| Formula | Symmetry | Theory | Result |
|---|---|---|---|
| Ba2 Cu1 Ga6 Rh1 | No. 166 | r²SCAN | bulk modulus 68 GPa |
| Co1 La4 O8 | No. 65 | r2SCAN+U | energy of formation -3.11 eV per atom |